First-principles data

HISS run on Ti4CuAg5 (Amm2, no. 38) finished: density of states N(E) averaged over approximately E_F ± 0.4 eV = 0.390 states/eV per atom, degree of spin polarisation around E_F = -2.28 %, largest local spin magnetic moment μ_spin = 1.293 μB
DFT (PBEsol) run on LaMn6Sn4Ge2 (P6/mmm), (10-11) surface, 8.1 Å film finished: work function = 4.43 eV
SOGGA11 run on ordered Zr0.25Ti0.75TaGe (Amm2, no. 38) finished: heat of formation = -0.63 eV atom⁻¹
optPBE-vdW run on SrAu2AgZn2 (P-3m1), (11-20) surface, 6.7 Å film (remark: doubtful: it includes the strain energy of another functional's geometry) finished: surface formation energy = 0.81 J/m2
HSE06 hybrid DFT run on Ti2CoGa3 (P63/mmc), (10-10) surface, 13.0 Å film (remark: doubtful: it includes the strain energy of another functional's geometry) finished: surface formation energy = 1.55 J/m2
DFT (PBEsol) run on AgTlSn2Cl6 (P1) finished: computed largest E_g near the Fermi energy = 2.501 eV, computed energy of the lowest unoccupied state relative to the highest occupied state = 2.501 eV
HISS run on TiTa4Mn5 (P4/mmm, no. 123) finished: computed bandgap energy = 0.00 eV
DFT (PBEsol) run on Ti3VC2Sb2 (P3m1, no. 156) finished: density of states N(E) averaged over approximately E_F ± 0.2 eV = 0.508 states/eV per atom, Voigt–Reuss–Hill shear modulus = 80.17 GPa, modulus of elasticity (Hill average) = 205.5 GPa, C11 = 250.4 GPa, C12 = 136.7 GPa, C13 = 93.10 GPa